Calculations on Mg substituting for Al in Al [I4/mmm] (1 in 36) with rev-vdW-DF2 yield a density of states N(E) averaged over approximately EF ± 0.4 eV of 0.379 states/eV per atom.
With PBEsol, we obtain for Nb2InC MAX phase [P63/mmc] a density of states N(E) averaged over approximately EF ± 0.4 eV of 0.436 states/eV per atom.
Calculations on the neutral Au vacancy (4-fold site) in tetragonal intermetallic Ba2PdAu3Zn4 [P-4m2, no. 115] (supercell size: 30 atoms) with HSE06 yield a density of states N(E) averaged over approximately EF ± 0.4 eV of 0.399 states/eV per atom.
With PBEsol, we obtain for tetragonal As1 P1 Pd10 Pt2 [I4/mmm, no. 139] a density of states N(E) averaged over approximately EF ± 0.4 eV of 0.785 states/eV per atom and an enthalpy of mixing ΔH_mix from the P4/mmm end members PtPd5As and PtPd5P of 2.950 meV atom⁻¹.